Computed values

Calculations on the (110) surface plane of ordered SnAs1.5P0.5 (Cm, monoclinic) with r2SCAN yield a surface formation energy of 0.48 J/m². Calculations on LiBeP (R3m, rhombohedral) with r2SCAN+rVV10 yield a mass density of 2.07 g cm⁻³, a decomposition energy ΔE_d (compound minus competing phases) of 75 meV atom⁻¹ and a cohesive energy of the solid of 3.61 eV/atom. In the lab, LiBeP (anti-PbFCl type, P4/nmm) shows a density of 1.98 g/cm³. Calculations on Nb3VO5 (P-1, triclinic) (double counting: following, bands: r2scan, kelvin: 600, wavelength: 633) with r2SCAN+DMFT at 600 K with no U on the anions, paramagnetic, at long wavelengths yield a static electronic refractive index (DFT+DMFT) of 3.35. Calculations on Li3Nb2N4 (R-3m, rhombohedral) with r2SCAN yield a volume of 9.8 Å^3/atom. Calculations on Sc4Te4Se (C2/m, monoclinic) with r2SCAN+rVV10 yield a formation energy per atom of -1.51 eV/atom. Calculations on the (010) surface plane of CsGeSe2 (C2/m, monoclinic) with r2SCAN+rVV10 yield a surface formation energy of 0.30 J/m². With HSE06, we obtain for Ta2SiTe4 (P-1) a calculated smallest direct band-gap energy E_g,dir of 0.65 eV. Calculations on TiCo4Be3 (P4/mmm, tetragonal) (spin-orbit: if heavy) with r2SCAN yield a phonon-limited resistivity at 300 K along the most conductive direction (r2SCAN, with any spin-orbit correction) of 8.60 μΩ-cm, a resistivity along the most resistive direction divided by that along the least resistive (r²SCAN, any spin-orbit correction included) of 1.17, an electron-phonon resistivity at 77 K in the Ziman approximation of 0.98 μΩ-cm, a phonon-limited TCR at 300 K (r2SCAN, including any SOC correction) of 0.405 % per K, an electron Drude lifetime τ_D at T = 300 K from r2SCAN, with spin–orbit correction if any of 27.0 fs and an unscreened free-carrier plasma energy (r2SCAN meta-GGA, any SOC correction included) of 4.36 eV. Calculations on NaSr2LuSi2O8 (P21/c) with r2SCAN yield a G-modulus of 52.7 GPa and an elastic modulus (E) of 133 GPa. With r2SCAN, we obtain for Ag5In12Sn (I422, tetragonal) a bulk modulus of 55 GPa. Calculations on NiTi2O5 (Cmcm, orthorhombic) with r2SCAN+U, with HSE06's ε∞ yield a total (electronic + ionic) dielectric constant of 23.0. Calculations on Ca3N (P-3m1, trigonal) with PBEsol yield a magnetic moment per atom of 0.00 μB/atom. Calculations on GdMnNi2Cu2 (Cmmm, orthorhombic) with r2SCAN yield a volume of 14.6 Å^3/atom. With r2SCAN, we obtain for NaBaBr3 (Pnma, orthorhombic) (temperature: 300) a c-axis lattice thermal conductivity at 300 K from the Boltzmann transport equation with r2SCAN of 0.36 W/(m·K). Calculations on TlIn3Te5 (R32, rhombohedral) (temperature: 300) with Boltzmann equation in r2SCAN+rVV10 yield a direction-averaged lattice thermal conductivity κ_L at 300 K from dispersion-corrected r2SCAN of 0.40 W/(m·K), a lattice contribution to the thermal conductivity along the least conducting axis at 300 K, calculated by solving the BTE with the r²SCAN functional of 0.36 W/(m·K), a max-to-min anisotropy ratio of the phonon thermal conductivity at 300 K from r²SCAN BTE calculations of 1.38, a r2SCAN BTE mode-averaged phonon linewidth normalized by frequency at 300 K of 2.25 % and a coherence fraction κ_C/(κ_P + κ_C) at 300 K from r2SCAN BTE calculations of 24.46 %. With HSEsol, we obtain for Tc3GaAl2Si3 (Pmmn) a magnetic moment per atom of 0.00 μB/atom. With r2SCAN+rVV10, we obtain for PbGa2Te4 (I422, tetragonal) a volume of 31.6 Å^3/atom. Calculations on BaAu2O2 (I4_1/amd, tetragonal) (element: O) with HSE06, with a core hole yield a largest O 1s core-level shift between sites in HSE06 of 0.00 eV. Calculations on Y4ON3 (R-3m, rhombohedral) with r2SCAN yield a formation energy per atom of -2.30 eV/atom. Calculations on Li2Ca6Sc4O11 (R3m, rhombohedral) with r2SCAN yield a volume of 13.0 Å^3/atom. With r2SCAN+rVV10, we obtain for Cs2NaNi3RhTe6 (R-3m, rhombohedral) a formation energy per atom of -0.58 eV/atom. With r2SCAN, we obtain for Cu4Cd2Zn (R-3, rhombohedral) a volume of 14.3 Å^3/atom. Calculations on MgTiSb2O8 (Cmmm, orthorhombic) (temperature: 300, grain: 20) with HSE06 yield a BTE-predicted c-direction phonon thermal conductivity κ_ph at 300 K in HSE06 of 28.16 W/(m·K). Calculations on the (112) surface of ThTc2SiC (Cmcm) with r2SCAN yield an electron work function of 3.80 eV. With r2SCAN, we obtain for ZrSnO4 (Pca2_1, orthorhombic) a volume of 12.2 Å^3/atom. With r2SCAN, we obtain for ordered Ga0.5Al0.5Ge0.5Si0.5As (P3m1, trigonal) a volume of 22.4 Å^3/atom. Calculations on Cu2TiTa3O11 (Cc, monoclinic) (temperature: 300) with Boltzmann equation in r2SCAN+U (remark: without scattering by spins) yield an isotropically averaged lattice contribution to the thermal conductivity at 300 K (DFT+U, r2SCAN functional) of 1.95 W/(m·K). With r2SCAN+U, we obtain for NaVO3 (Amm2) a magnetic moment per atom of 0.00 μB/atom. With r2SCAN, we obtain for Sc2BO (Cmcm, orthorhombic) a mass density of 4.00 g cm⁻³, a decomposition energy ΔE_d (compound minus competing phases) of 72 meV atom⁻¹, a cohesive energy of the solid of 6.15 eV/atom and an electronic DOS g(E_F) of 0.30 per eV per atom. Calculations on AlSi2As (R3m, rhombohedral) (temperature: 300) with Boltzmann equation in r2SCAN yield a directionally averaged lattice contribution to the thermal conductivity at 300 K (DFT, r2SCAN) of 67.0 W/(m·K), a lattice contribution to the thermal conductivity along the least conducting axis at 300 K, calculated by solving the BTE with the r²SCAN functional of 54.45 W/(m·K), a max-to-min anisotropy ratio of the phonon thermal conductivity at 300 K from r²SCAN BTE calculations of 1.35, a r2SCAN BTE mode-averaged phonon linewidth normalized by frequency at 300 K of 0.33 % and a coherence fraction κ_C/(κ_P + κ_C) at 300 K from r2SCAN BTE calculations of 0.15 %. Calculations on Cs2ZnAlAs2Br (I-4m2, tetragonal) with r2SCAN yield a magnetic moment per atom of 0.00 μB/atom. With r2SCAN+U, we obtain for BaLaNiNbO6 (P2_1/m, monoclinic) a G-modulus of 73 GPa and an elastic modulus (E) of 186 GPa.